1. bare Ir(111), Ge atom (in GeH; bonded to H, and to 3 Ir of the surface) of reacted GeH4 (split into GeH (on Ir) and 3 × H (on Ir)), coverage 0.98 per nm²: r2SCAN on r2SCAN+rVV10 geometries (remark: other products may be lower) ground-state partial charge on Ge from Bader analysis 0.83 e, Ge Bader charge (core-hole state, incl. hole charge) 0.53 e, extra electrons in the adsorbate's Bader volumes with the core hole relative to the ground state (overestimate of charge transfer) 1.22
2. gas-phase dissociation RhCp(CO)2⁻ → RhCp(CO)⁻ + CO: ωB97M-V//ωB97X-D3(BJ) (remark: not checked against measurements) 0 K dissociation energy 1.13 eV
3. tetragonal zirconium dihydride: optB88-vdW//rev-vdW-DF2 (remark: not checked against measurements) formation energy -0.61 eV/atom [experimental value: formation enthalpy = -40.5 kcal/mol (298 K, decomposition pressures)]
4. O vacancy holding one H in amorphous Ga-Zn oxide (Ga:Zn = 5:1), mean value over the sites: r2SCAN + transition-state theory (remark: a learned potential made the glass; not checked against measurements) log10 of the hop rate (s⁻¹) for the lowest-barrier H jump between metal atoms, charge state +1, 100 °C -6.5, log10 of the hop rate (s⁻¹) for the lowest-barrier H jump between metal atoms, charge state +1, 250 °C -0.9, log10 of the hop rate (s⁻¹) for the lowest-barrier H jump between metal atoms, charge state +1, 400 °C 2.3
5. amorphous InGaZnO_x (In/Ga/Zn molar ratio 1/1/4), Zn atom (bonded to 4 O; 3.37 Å from the defect) at an O vacancy (charge 0; the missing O was bonded to 4 Zn; nearest metals Zn at 1.5 Å, Zn at 1.8 Å, Zn at 1.9 Å, Zn at 2.8 Å and Zn at 3.3 Å): HSE06 on r2SCAN geometries (remark: such values missed their lab check; a learned potential made the glass) nuclear quadrupole coupling constant C_Q of ⁶⁷Zn 20.6 MHz
6. pair of neutral Br and Pd atoms in vacuum, lowest-lying state found, rV(r)/(Z_1Z_2) in atomic units: scalar-relativistic r2SCAN (remark: not checked against measurements) Coulomb screening function at an internuclear distance of 1.3 Å 0.00238, Coulomb screening function at an internuclear distance of 1.4 Å 0.00156, Coulomb screening function at an internuclear distance of 1.5 Å 0.000989, Coulomb screening function at an internuclear distance of 1.6 Å 0.000581, Coulomb screening function at an internuclear distance of 1.8 Å 8.89e-05, Coulomb screening function at an internuclear distance of 2 Å -0.000147
7. Si-N hydrolysis in Si(OSiH3)3-NHSiH3 (SiON cluster model, aqueous, H3PO4-assisted), 3 additional explicit H₂O, etchant at 1 mol L⁻¹, associative reaction path: ωB97M-V/SMD//B3LYP-D4 (remark: this method missed its lab check) ΔGRC relative to isolated reactants (T = 25 °C) 28.2 kJ mol⁻¹, Gibbs energy of activation Δ‡G for TS1 measured from the isolated reactants (formation of the Si-O bond, 25 °C) 61.8 kJ mol⁻¹, ΔG(INT1, adduct) at 25 °C relative to separated reactants 47.0 kJ mol⁻¹, free energy of the hydrogen-transfer transition state TS2 with respect to the isolated reactants at 25 °C 51.5 kJ mol⁻¹, ΔG(IM2) relative to isolated reactants (adduct, T = 25 °C) 23.1 kJ mol⁻¹, ΔG(TS3, Si–N cleavage) vs. separated reactants at 25 °C 31.1 kJ mol⁻¹
8. a-Al2O3 (7.2 OH/nm²), reaction Mo(MeCp)(CO)2(NO) → Mo(MeCp)(CO)(NO)* + CO (Mo(MeCp)(CO)2(NO) = dicarbonyl(methylcyclopentadienyl)(nitrosyl)molybdenum), 1.11 nm² supercell, gas pressure 10 Pa: transition-state theory on r2SCAN+rVV10 (remark: not checked against measurements; one patch of a glass that a learned potential made; the slab has a lower form) Arrhenius activation energy for desorption of the gaseous product at 250 °C 0.13 eV, log10 of the pre-exponential factor for product desorption in s⁻¹ at 250 °C 13.8, decadic logarithm of the rate constant for release of the gaseous product from the surface in s⁻¹ at 250 °C 12.6
9. zircon-type ZrSiO4, Al replacing Si (AlSi): DD-RSH-CAM (remark: a lower state may be missing; the carriers may be the host's own; a charge may not be stable; a further charge may be stable; this method missed its lab check) highest thermodynamically stable charge state 1 e
10. low-density amorphous InGaZnO4 (5.24 g/cm³), O atom (bonded to 2 Ga and 1 Zn at 1.82 to 2.07 Å), quenched sample no. 4, free of defects: DFT (r2SCAN) (remark: such values missed their lab check; a learned potential made the glass) C_Q (e²qQ/h) of ¹⁷O 3.54 MHz, EFG asymmetry parameter η 0.69
11. gas-phase reaction AlCl2F → AlClF + Cl: RPBE//PBE0-D3(BJ) (remark: not checked against measurements) ΔHr(T = 298 K) 442.5 kJ mol⁻¹
12. bare Cu(111) slab, reaction Mo(cht)(CO)3 → C10H7MoO3* + H* (by C-H scission; Mo(cht)(CO)3 = tricarbonyl(cycloheptatriene)molybdenum), 0.88 nm² supercell, gas pressure 10 Pa: transition-state theory on optB88-vdW//r2SCAN+rVV10 (remark: r2SCAN+rVV10 missed its lab check on sticking probabilities; crowded by its periodic images) log10 kr (reverse reaction, kr in s⁻¹) at 250 °C 7.8, log10 of the reaction probability per impingement at T = 250 °C -3.5
13. W(110) (clean surface), N atom (bonded to 2 H and N, and to W of the surface; one of 2 alike) of intact adsorbed N2H4, 0.88 nm⁻² coverage: RPBE ΔSCF on r2SCAN+rVV10 geometries (remark: its lab check passed, but had no case like this) binding energy of the N 1s photoemission line (zero at the Fermi level, calibrated using one measured line) 401.19 eV
14. HfO2 [Pca21], interstitial Fe, in the lowest form on its migration path: hybrid DFT (HSE06) (remark: not checked against measurements) relaxation volume ΔV_rel of the 0 charge state 10.2 Å^3
15. Si impurity at the hcp Ru (20-21)[1-210] symmetric tilt GB, occupying Ru lattice sites, 1.39 solutes per nm²: DFT (r2SCAN) minimum Si-Ru distance 2.39 Å, Bader-analysis charge state of the silicon solute (negative = electrons gained) 0.48 e, grain boundary expansion relative to the clean boundary, measured along the boundary normal -0.02 Å
16. formation of gas-phase WOCl4 from crystalline WOCl4, chain structure, space group I4, 1 formula unit per primitive cell: rev-vdW-DF2 (remark: this method missed its lab check on differences between like compounds; probably too high, as the crystal has no thermal expansion or disorder) S_gas − S_solid at 298 K and 1 bar 201 J/(mol K)
17. amorphous InGaZnO_x (In/Ga/Zn molar ratio 1/3/6), O atom (neighbours Ga at 1.90 Å (which has 3 O), Zn at 1.93 Å (4 O), Zn at 1.99 Å (4 O), Zn at 2.28 Å (5 O); 2.73 Å from the defect) at an O vacancy (charge +1; the missing O was bonded to 2 Ga and 1 Zn; nearest metals Ga at 1.8 Å, Zn at 2.2 Å, Ga at 2.3 Å, Zn at 3.1 Å and Ga at 3.1 Å): LAK on r2SCAN geometries (remark: not checked against measurements; a learned potential made the glass; it may ionize in a larger cell; this form is never the stable one in HSE06) isotropic hyperfine interaction constant of the ¹⁷O nucleus -78.0 MHz, smallest-magnitude ¹⁷O A-tensor principal component -67.0 MHz, principal ¹⁷O hyperfine coupling constant of intermediate magnitude -67.0 MHz, largest-magnitude principal component of the oxygen-17 hyperfine interaction -100 MHz
18. gaseous Ir(EtCp)(C2H4)2, name: (ethylcyclopentadienyl)bis(ethylene)iridium: ωB97M-V without VV10//ωB97X-D3(BJ) (remark: not checked against measurements) mean static electronic polarizability volume α′ 23.6 Å^3
19. the gas-phase dissociative ionization e⁻ + InF3(NHMe2) → InF3 + HNMe2⁺ + 2 e⁻: B2GP-PLYP-D3(BJ)//ωB97X-D3(BJ) (remark: not checked against measurements) Eth (thermochemical, 0 K) 9.91 eV
20. silicon, S-vacancy complex (SSi–VSi), μ_tot(q = +1) = 1 μB, μ_tot(q = 0) = 0 μB: HISS (remark: the spin is unsure; other motions may carry the capture; the carrier moves to other atoms on the way, and a lower barrier may exist; such barriers missed their lab check, and real ones can be far lower) nonradiative hole capture barrier in the Marcus approximation, charge state 0 before capture 0.25 eV
21. the gas-phase reaction Ru(chd)(CO)2 + SiH3OH → RuH(OSiH3)(chd)(CO)2, second reactant: a molecular model of a lone silanol, in its smallest model; surface modeled: silica; chd: 1,3-cyclohexadiene: PW6B95-D3(BJ)//ωB97X-D3(BJ) (remark: not checked against measurements; the path may end in a higher isomer of the product) ΔHr(T = 298 K) -8.1 kJ mol⁻¹
22. gaseous Rh(O2CH), name: (formato)rhodium: B2GP-PLYP-D3(BJ)//ωB97X-D3(BJ) (remark: the singlet is spin-contaminated, so the true gap may differ much) singlet–triplet splitting ΔEST (singlet minus triplet, no ZPE) 0.36 eV
23. amorphous InGaZnO_x (In/Ga/Zn molar ratio 1/1/2), Zn atom (bonded to 5 O at 1.94 to 2.44 Å), quenched sample no. 5, free of defects: DFT (r2SCAN) (remark: such values missed their lab check; a learned potential made the glass) nuclear quadrupole coupling constant C_Q of ⁶⁷Zn 22.2 MHz, EFG asymmetry parameter η 0.44
24. pair of neutral Br and Cd atoms in vacuum, pair energy minus the sum of the isolated-atom energies, lowest state found: scalar-relativistic r2SCAN (remark: not checked against measurements) two-body interaction energy at 0.3 Å separation 10116.5 eV, two-body interaction energy at 0.35 Å separation 6840.9 eV, two-body interaction energy at 0.4 Å separation 4852.1 eV, two-body interaction energy at 0.45 Å separation 3423.0 eV, two-body interaction energy at 0.5 Å separation 2454.9 eV, two-body interaction energy at 0.6 Å separation 1373.7 eV
25. Ge-for-B substitution in a suspended h-BN monolayer: r2SCAN+rVV10 ground-state charge for electron chemical potential at midgap 0.00 e
26. fluorinated silica glass (SiOF) at 7 at.% F (simulated as Si36F8O68), reaction Si-F + H2O → Si-OH + HF of one molecule with one Si-F bond, for a single 1.58 Å bond judged typical, the attacked silicon binding fluorine at 1.58 Å and three oxygen atoms at 1.60, 1.61 and 1.61 Å, the leaving fluorine binding 1 Si: r2SCAN+rVV10 (remark: the glass is a bond-switching model) zero-point vibrational energy correction for the pre-reactive complex with respect to the separated molecule and glass 0.11 eV, zero-point vibrational energy (ZPVE) correction to the saddle-point energy relative to the free molecule and the gas-free glass -0.01 eV, change in zero-point energy on reaction, from the free gas and the empty glass to the reacted glass and the free by-product -0.01 eV
27. amorphous-phase Nb2O5, reaction Nb-O + H2O → Nb-OH + H-O of one molecule with one Nb-O bond, for one representative 1.91 Å Nb–O bond, attacked Nb coordinated by 5 O, leaving O by 2 Nb, Nb–O–Nb angle 151°: r2SCAN+rVV10 (remark: not checked against measurements; a learned potential made the glass; other bonds change too; the search is unsure in glasses with a metal) energy of the molecular precursor state relative to the gas-phase molecule plus the empty glass -1.07 eV
28. fluorite-type Ga2Pt: DFT (r2SCAN) (remark: not checked against measurements) ρ₀λ product (constant mean free path approximation) 8.14 ×10⁻¹⁶ Ω m²
29. α-quartz silica, B replacing Si (BSi), charge +1, spin 1, about C2 symmetry, nucleus: Si with 4 O at 1.60 to 1.66 Å, 3.55 Å from the atom with the most spin, mean of 2 alike: PBEsol on HSE06 geometries (remark: a lower, rearranged state exists; HSE06, which gave the structure, may spread the hole too far) Voronoi atomic spin population ρ 0.000 electrons
30. tantalum disilicide [P6222], vacancy-mediated Co diffusion, substitutional on the Ta site, paired with V_Ta: PBEsol on r2SCAN geometries (remark: not checked against measurements) solute–vacancy binding energy (positive = attractive) 0.17 eV
31. NHN adsorbed on Rh(111): rev-vdW-DF2 (remark: this method missed its lab check) formation energy with NH3(g) and H2(g) as reference states 1.59 eV
32. gas-phase reaction ZrEt(OMe)3 → Zr(OMe)3 + Et: a collision-limit estimate on PBE0-D3(BJ) (remark: not checked against measurements) log10 k∞ (s⁻¹), upper bound, 200 °C -9.1, log10 k∞ (s⁻¹), upper bound, 300 °C -4.0, log10 k∞ (s⁻¹), upper bound, 400 °C -0.5